Computed values

- SrCaRu$_{2}$O$_{6}$ (P4/mmm, no. 123), lattice fixed to that of SrCaSn$_{2}$O$_{6}$: LDA (VWN) near-Fermi-level density of states (DOS, window half-width ≈ 0.2 eV) 0.605 states/eV per atom, spin polarisation in the vicinity of the Fermi level 11.90 %, largest local spin magnetic moment μ$_{spin}$ 1.150 μB
- Ti4SnSb (P-6m2): SevenNet-l3i5 (machine-learned potential) enthalpy of formation -0.39 eV atom⁻¹
- Hf3ZrC2 (Pm): revTPSS (remark: doubtful: it includes the strain energy of another functional's geometry) enthalpy of formation -0.78 eV atom⁻¹
- AgCuAuI$_{2}$Br$_{2}$ (Aem2, no. 39): LDA (remark: doubtful: it includes the strain energy of another functional's geometry) energy relative to the C2 ordering 6.691 meV atom⁻¹